Cr(Rh) in rhodium (Fm-3m) was studied in RPBE (remark: it's magnetic in only some functionals), where its Cr defect site moment along the supercell's total magnetic moment equals 1.95 μB.

Within r2SCAN+rVV10, a surface Ir atom (bonded to H and 9 Ir, and to Si of the adsorbate; 0.2 Å above the adsorbate-free surface's top heavy atom; one of 3 alike) beside reacted SiH3Cl (split into ClSi (on Ir) and 3 × H (on Ir)) on adsorbate-free Ir (111) facet (coverage 0.98 × 10¹⁴ cm⁻²) (remark: other products may be lower) is found to have a length of the Ir–H bond of 1.59 Å, a smallest bond length d(Ir–Ir) of 2.66 Å, a maximum bond distance r_max(Ir–Ir) of 2.89 Å and an Ir–Si bond length to the adsorbate of 2.31 Å.

N2O/β-Si3N4(0001) (clean surface) (adsorbed without dissociation, 0.67/nm²) was studied in rev-vdW-DF2//r2SCAN+rVV10 (remark: not checked against measurements; the surface is metastable, as it has a lower form), where its adsorption energy (negative if bound) equals -2.42 eV.

Within r2SCAN, the F(i)–H(i) pair in α-quartz silica (P3221) (charge 0, C1 symmetry, atom: the defect's H, with 1 O as neighbours) is found to have a H···A distance (A = nearest acceptor faced by O–H, here O) of 2.07 Å, a D···A distance (O–H···O, nearest acceptor faced by the bond) of 3.02 Å and an angle at H between the donor O and the nearest acceptor (O) that the O-H group faces of 166 °.